digallium pentatelluride [I4/m] was studied in DFT (LDA), where its formation energy from the elements equals -0.22 eV/atom.

Ca2ZnNi2 [Immm] (+1.6% biaxial strain in the (100) plane) was studied in HSEsol, where its electronic density of states near the Fermi level (within about 0.2 eV) equals 0.367 states/eV per atom, its strain energy per atom equals 2.263 meV/atom and its average of the two in-plane principal stresses (tension taken as positive) equals 1.271 GPa.

Co4MnFe3 [Im-3m] was studied in PBEsol+DMFT, where its largest local d moment surviving at long times in the paramagnet equals 3.389 μ_B and its maximum equal-time d-shell moment equals 3.584 μ_B.

Within WC, Ga3AlMg2O8 [Cm] (remark: doubtful: it includes the strain energy of another functional's geometry) is found to have a formation energy from the elements of -2.38 eV/atom.

Within BLYP, Al2GaNiAu2Ti3 [Amm2] (in the unit cell of Ti3Rh2NiGaAl2) is found to have an electronic density of states near the Fermi level (within about 0.2 eV) of 0.739 states/eV per atom.

Within hybrid DFT (HSE06), La2RhNiB2N2 [P-4m2] is found to have a lowest ω_opt(Γ) (< 0 if imaginary) of 114.9 cm^-1.

GaInPAs [P2221] was studied in DFT (LDA), where its formation energy from the elements equals -0.26 eV/atom.

cesium hexachloroplutonate(IV) [P-3m1] ((11-20) plane strained biaxially by +0.8%) was studied in hybrid DFT (HSE06), where its maximum local spin moment equals 4.245 μ_B.

SrCaAuSb [F-43m] was studied in N12, where its formation energy from the elements equals -0.75 eV/atom.

Sr2Ag4AlPbGe2 [C2] was studied in DFT (r2SCAN), where its electronic density of states near the Fermi level (within about 0.4 eV) equals 0.325 states/eV per atom, its maximum zone-centre phonon frequency ω_max of the modelled cell equals 269.5 cm^-1 and its excess enthalpy over a mechanical mixture of Imm2 SrAg2PbGe and Imm2 SrAg2AlGe equals -6.523 meV/atom.

Al2LiTi3 [Cmmm] was studied in DFT (r2SCAN), where its λe-ph equals 0.401 and its 300 K electron mean free path equals 3.597 nm.

ZnHfSc2 [P4/mmm] was studied in r2SCAN+rVV10 (remark: doubtful: it includes the strain energy of another functional's geometry), where its formation energy from the elements equals -0.18 eV/atom.

SnMnCu2SSe3 [Cm] was studied in DFT (LDA), where its electronic density of states near the Fermi level (within about 0.2 eV) equals 0.159 states/eV per atom, its spin polarisation of the electronic states near the Fermi level equals 19.96 % and its maximum local spin moment equals 4.032 μ_B.

Within DFT-PBEsol, Heusler SnPd2Y (at 10 GPa) is found to have an electronic density of states near the Fermi level (within about 0.2 eV) of 0.497 states/eV per atom, a Fermi velocity averaged over the Fermi surface of 4.985 10⁵ m/s, a directionally averaged bare plasma frequency of 4.309 eV and a direction-averaged resistivity scaling figure of merit (ρ0λ) of 14.60 10⁻¹⁶ Ω m².

Within r2SCANh, In3BN3P [P3m1] is found to have a theoretical minimum direct band gap of 0.194 eV.

CdBe4SSe4 [Imm2] was studied in PBEsol+D3(BJ), where its theoretical band gap Eg equals 2.77 eV.